Within OFR2, cubic V-Pd compound VPd₃ (No. 221) is found to have a DOS within ~0.2 eV of EF of 0.985 states/eV per atom, a mean magnitude of the group velocity on the Fermi surface of 2.411 10⁵ m/s, a spin polarization near the Fermi level of 79.29 % and a highest spin magnetic moment among all atomic sites of 1.460 μB.

LaZnSi (P63/mmc) was studied in HSE12s, where its computed bandgap energy equals 0.00 eV.

A neutral Zr-on-Ca antisite defect (Zr_{Ca}) in monoclinic calcium yttrium zirconium phosphide CaY₂ZrP₄ (No. 10) (supercell of 32 atoms) was studied in HSE06, where its DOS within ~0.4 eV of EF equals 0.143 states/eV per atom.

Within r²SCAN, Ni substituting for Au (10-fold site) in MgAu5As (P4/mmm) (1 in 20) is found to have a substitution energy of 0.07 eV.

the (11-20) 2H-CuYO₂ surface (5.3 Å thick) was studied in r2SCAN+D3(BJ), where its VBM depth below vacuum equals 3.72 eV.

the (100) tetragonal Ca-Sc-Ta-Ir compound CaScTaIr₂ surface (No. 119) (4.3 Å thick) was studied in LDA, where its WF equals 3.55 eV.

Sc substituting for Al (6-fold site) in Cu2Al3 (P-3m1) (1 in 27) was studied in PBEsol, where its DOS within ~0.4 eV of EF equals 0.315 states/eV per atom.

The (11-20) surface of Ti4GeC2Bi (P-6m2) (4.7 Å film) was studied in HSE06, where its WF equals 3.73 eV.

Within r²SCAN, monoclinic beryllium zinc selenide Be₂ZnSe₃ (No. 9) is found to have a length of lattice vector a of 6.519 Å, a cell parameter along the b axis of 11.33 Å and a c lattice constant of 6.508 Å.

hexagonal LaSiO₃F (No. 189) was studied in r²SCAN, where its density equals 4.687 g cm⁻³, its mean distance to the closest neighbouring atom equals 1.833 Å, its length of lattice vector a equals 7.241 Å, its c lattice constant equals 5.476 Å and its average distance from Si to its 3 nearest neighbors equals 1.571 Å.

trigonal Zn₃S₂Te (No. 156) was studied in r²SCAN, where its enthalpy of formation equals -0.78 eV per atom.

the (10-11) rhombohedral Ni-Ga-Al compound Ni₆Ga₈Al surface (No. 148) (11.1 Å thick) was studied in HISS, where its DOS within ~0.2 eV of EF equals 0.305 states/eV per atom.

N on the O site (N_{O}) (next to 2 Ti and 1 W) in tetragonal tungsten titanium oxide WTiO₄ (No. 119) (doped with 25% nitrogen) was studied in r²SCAN, where its DOS within ~0.4 eV of EF equals 0.457 states/eV per atom.

Within HSE06, orthorhombic Au-Ag compound AuAg₂ (No. 71) is found to have a DOS within ~0.4 eV of EF of 0.248 states/eV per atom.

Within r2SCAN+SOC, As substituting for S (site 1 of 6) in NbWMoS6 (P3m1) (1 in 24) (remark: doubtful: it includes the strain energy of another functional's geometry) is found to have a substitution energy of 2.28 eV.

Within BLYP, the (100) tetragonal tripotassium orthovanadate surface (No. 121) (11.1 Å thick) is found to have an electron affinity of 0.78 eV.

the (110) tetragonal Sr-Ag-Al compound SrAg₂Al₂ surface (No. 129) (6.6 Å thick) was studied in HSE06 (remark: doubtful), where its DOS within ~0.2 eV of EF equals 0.391 states/eV per atom.

Within HSE06, the (100) tetragonal calcium rhodium germanide CaRh₂Ge₂ surface (No. 139) (6.2 Å thick) is found to have a computed bandgap energy of 0.00 eV.

Within PBEsol, the (10-10) surface of SnTe (P63/mmc) (11.2 Å film) is found to have an E_surf of 0.30 J m⁻².

Within HSE06, B substituting for C (site 1 of 3) in Nb2V2C3 (R3m) (1 in 12) is found to have a DOS within ~0.4 eV of EF of 0.407 states/eV per atom.

hexagonal yttrium scandium antimonide Y₃Sc₂Sb₃ (No. 193) was studied in HSE06, where its enthalpy of formation equals -1.09 eV per atom.

Within OFR2, rhombohedral barium rhodium antimonide BaRh₂Sb (No. 166) is found to have a DOS within ~0.2 eV of EF of 0.434 states/eV per atom and a mean magnitude of the group velocity on the Fermi surface of 4.038 10⁵ m/s.

Ge on the As site (Ge_{As}) in orthorhombic CoAsO₄ (No. 30) (substituted fraction x = 1/4) was studied in PBEsol, where its cell spin magnetic moment equals 1 μB and its highest spin magnetic moment among all atomic sites equals 0.259 μB.

the (001) tetragonal barium indium germanide BaIn₄Ge₂ surface (No. 136) (8.9 Å thick) was studied in r²SCAN, where its mean distance to the closest neighbouring atom equals 2.947 Å, its slab thickness between the outermost nuclei equals 7.056 Å and its shortest interatomic distance equals 2.820 Å.